| Compound | System | Method | Remark | Average atoms-in-molecules (AIM) charge per cation in cation layer 1 [e] | Average atoms-in-molecules (AIM) charge per cation in cation layer 2 [e] | Average atoms-in-molecules (AIM) charge per cation in cation layer 3 [e] | Average atoms-in-molecules (AIM) charge per cation in cation layer 4 [e] | Average atoms-in-molecules (AIM) charge per cation in cation layer 5 [e] | Average atoms-in-molecules (AIM) charge per cation in cation layer 6 [e] |
|---|---|---|---|---|---|---|---|---|---|
| a shorted capacitor of polar (Pca21) Hf0.5Zr0.5O2 (001) between V(110) electrodes | 8 cation planes thick, ordered alloy, bcc V strained to fit the film, abrupt single-domain model, polarization counted from cubic fluorite, polarized from bottom to top, with one O moved from the film's outermost layer into the electrode at the top interface, one per 79 Å², neutral cell, planes counted from the interface that the polarization points away from | r²SCAN+rVV10 | not checked against measurements | 2.35 | 2.67 | 2.67 | 2.67 | 2.67 | 2.67 |
| shorted capacitor of wurtzite Al0.67Sc0.33N (0001) on Pt(111) and under W-ended WN(0001) | 8 cation planes thick, ordered alloy with zigzag chains of the rarer cation, fcc Pt and NiAs-type WN strained to fit the film, abrupt single-domain model, polarized away from the top interface, planes counted from the interface that the polarization points away from | r²SCAN+rVV10 | not checked against measurements | 2.17 | 2.23 | 2.23 | 2.22 | 2.22 | 2.23 |
| Ir(111)/Pca2_1-Hf<sub>0.5</sub>Zr<sub>0.5</sub>O<sub>2</sub>(111)/Ir(111) junction in short circuit | 6 cation planes thick, ordered alloy, fcc Ir strained to fit the film, abrupt single-domain model, polarization counted from cubic fluorite, polarized from bottom to top, with one O vacancy just under cation plane 3 from the bottom (by its place in the cubic fluorite), on a site that is threefold in the bulk, one per 45 Å², neutral cell, planes counted from the interface that the polarization points away from | r²SCAN+rVV10 | not checked against measurements | 2.57 | 2.66 | 2.64 | 2.67 | 2.67 | 2.52 |
| ferroelectric o-phase (Pca21) HfO<sub>2</sub> (111) layer between two grounded Ru (0001) contacts | 6 cation planes thick, hcp Ru strained to fit the film, abrupt single-domain model, polarization counted from cubic fluorite, polarized from bottom to top, with one O vacancy just above cation plane 1 from the bottom (by its place in the cubic fluorite), on a site that is threefold in the bulk, one per 45 Å², neutral cell, planes counted from the interface that the polarization points away from | r²SCAN+rVV10 | not checked against measurements; the vacancy moved to another sort of site, and these values are for that one | 2.49 | 2.66 | 2.66 | 2.66 | 2.66 | 2.51 |
| shorted metal-ferroelectric-metal structure of Pca2_1 Hf<sub>0.5</sub>Zr<sub>0.5</sub>O<sub>2</sub>(001) with O-terminated RuO<sub>2</sub>(100) as top and bottom electrodes | 6 cation planes thick, ordered alloy, rutile RuO2 strained to fit the film, abrupt single-domain model, polarization counted from cubic fluorite, polarity named as it started, planes counted from the interface that the polarization points away from | r²SCAN+rVV10 | not checked against measurements; the film distorted out of its phase | 2.64 | 2.67 | 2.67 | 2.66 | 2.67 | 2.64 |
| ferroelectric o-phase (Pca21) ZrO<sub>2</sub> (111) layer between two grounded Ru (0001) contacts | 6 cation planes thick, hcp Ru strained to fit the film, abrupt single-domain model, polarization counted from cubic fluorite, polarized from bottom to top, with one O vacancy just above cation plane 4 from the bottom (by its place in the cubic fluorite), on a site that is fourfold in the bulk, one per 46 Å², neutral cell, planes counted from the interface that the polarization points away from | r²SCAN+rVV10 | not checked against measurements | 2.58 | 2.68 | 2.68 | 2.47 | 2.62 | 2.51 |
| wurtzite Zn<sub>0.67</sub>Mg<sub>0.33</sub>O(0001) film sandwiched between Al-terminated IrAl(001) electrodes under short-circuit conditions | 8 cation planes thick, ordered alloy with zigzag chains of the rarer cation, CsCl-type IrAl strained to fit the film, single domain, planes counted from the interface that the polarization points away from | r²SCAN+rVV10 | not checked against measurements; the electrode is strained by up to 6.2%; an interface reacted | 1.28 | 1.39 | 1.40 | 1.40 | 1.40 | 1.40 |
| shorted metal-ferroelectric-metal structure of Pca2_1 Hf<sub>0.5</sub>Zr<sub>0.5</sub>O<sub>2</sub>(001) with Ti-terminated TiN(111) as top and bottom electrodes | 8 cation planes thick, ordered alloy, rock-salt TiN strained to fit the film, abrupt single-domain model, polarization counted from cubic fluorite, polarized from bottom to top, with one added H atom in the top electrode, one per 79 Å², neutral cell, planes counted from the interface that the polarization points away from | r²SCAN+rVV10 | not checked against measurements; the film became distorted at an interface | 2.19 | 2.67 | 2.67 | 2.67 | 2.67 | 2.63 |
| slab of Pca2_1 HfO<sub>2</sub>(001) in contact on both sides with the Si face of short-circuited MoSi<sub>2</sub>(001) electrodes | 8 cation planes thick, tetragonal MoSi2 strained to fit the film, abrupt single-domain model, polarization counted from cubic fluorite, polarized from bottom to top, with one O moved from the film's outermost layer into the electrode at the bottom interface, one per 52 Å², neutral cell, planes counted from the interface that the polarization points away from | r²SCAN+rVV10 | not checked against measurements | 2.50 | 2.65 | 2.65 | 2.66 | 2.66 | 2.66 |
| Rh(111)/Pca2_1-Hf<sub>0.5</sub>Zr<sub>0.5</sub>O<sub>2</sub>(111)/Rh(111) junction in short circuit | 6 cation planes thick, ordered alloy, fcc Rh strained to fit the film, abrupt single-domain model, polarization counted from cubic fluorite, with 1/2 F added for each outermost cation at its top interface, polarized toward the top interface, planes counted from the interface that the polarization points away from | r²SCAN+rVV10 | not checked against measurements; the film became distorted at an interface | 2.59 | 2.67 | 2.67 | 2.67 | 2.67 | 2.62 |
| wurtzite Al<sub>0.67</sub>Sc<sub>0.33</sub>N(0001) film sandwiched between Ti-terminated TiN(111) electrodes under short-circuit conditions | 8 cation planes thick, ordered alloy with zigzag chains of the rarer cation, rock-salt TiN strained to fit the film, abrupt single-domain model, with W in place of the metal of the electrode's first plane at its top interface, polarized toward the top interface, planes counted from the interface that the polarization points away from | r²SCAN+rVV10 | not checked against measurements; the electrode is strained by up to 5.6%; an electrode reconstructed | 2.14 | 2.23 | 2.23 | 2.23 | 2.23 | 2.23 |
| wurtzite AlN(0001) sandwiched between short-circuited Ru(0001) electrodes | 16 cation planes thick, hcp Ru strained to fit the film, abrupt single-domain model, planes counted from the interface that the polarization points away from | r²SCAN+rVV10 | not checked against measurements | 2.39 | 2.40 | 2.40 | 2.40 | 2.40 | 2.40 |